Simulation summary

Crystal & Symmetry & Case & Theory & Remark & Lowest ω_opt(Γ) (< 0 if imaginary) [cm⁻¹] \\
\hline
MgZn2F6 & P-31m, No. 162 & - & CHGNet 0.3.0 (machine-learned potential) & - & 107.7 \\
CoNi3Se4 & P-43m, No. 215 & - & GGA-PBEsol & - & 84.04 \\
ordered GaSe0.25S0.75 & Cm, No. 8 & - & PET-MAD-S 1.6+D3(BJ) (machine-learned potential) & - & 70.32 \\
La2Pt4GaAl3 & P-4m2 & - & PET-OMat-S (machine-learned potential) & - & 52.78 \\
ordered Hg0.6Zn0.4Te & Cm, No. 8 & - & PET-OMat-S (machine-learned potential) & - & 23.39 \\
La3Cu2Ga4 & C2/m, No. 12 & - & GGA-PBEsol & - & 38.39 \\
TiAg2Al & Fm-3m, No. 225 & - & HISS & - & 118.0 \\
Ba2MnB2O6 & R-3m, No. 166 & - & SevenNet-l3i5 (machine-learned potential) & not the ground state & 20.39 \\
BaCoF6 & R-3m & - & PET-OMat-S (machine-learned potential) & - & 59.51 \\
AgCu2BiSe4 & I-42m, No. 121 & - & GGA-PBEsol & - & 45.41 \\
Rh2ZnAuBi8 & I4/mmm, No. 139 & - & HSE & - & 48.65 \\
BaSrMnZn2As2O2 & I4mm, No. 107 & - & MACE-MPA-0 (machine-learned potential) & - & 60.92 \\
Cd7MgS7Se & R3m, No. 160 & - & SevenNet-l3i5 (machine-learned potential) & - & 19.78 \\
SbPOCl8 & Pnma, No. 62 & P = 0.5 GPa & HSE06+D3(BJ) & - & 11.14 \\
C32H16O6 & P21/c, No. 14 & P = 2 GPa & r2SCAN+D3(BJ) & - & 21.56 \\
K2CdCl2Br2 & I4/mmm, No. 139 & - & PET-OMat-S (machine-learned potential) & - & 25.38 \\
ZrPo & P63/mmc, No. 194 & +1.5% uniaxial deformation along [1-100], cell otherwise fixed & DFT-LDA & - & 94.60 \\
BaCuPSe4 & I-4 & - & GGA-PBEsol & - & 28.12 \\
C14H4Br6N4 & P-1, No. 2 & - & PET-MAD-S 1.6+D3(BJ) (machine-learned potential) & - & 32.33 \\
MoPb3S6Se2 & C2/m & - & PET-MAD-S 1.6 (machine-learned potential) & - & -34.01 \\
CsGaTe2 & Ama2 & - & GGA-PBEsol & - & 19.03 \\
MgNi2B2 & I4/mmm & - & HSE & - & 214.1 \\
B4NP2As & P3m1, No. 156 & - & PET-MAD-S 1.6 (machine-learned potential) & - & 137.0 \\
Zr2Hf2C3N & R-3m & - & SevenNet-l3i5 (machine-learned potential) & - & 81.66 \\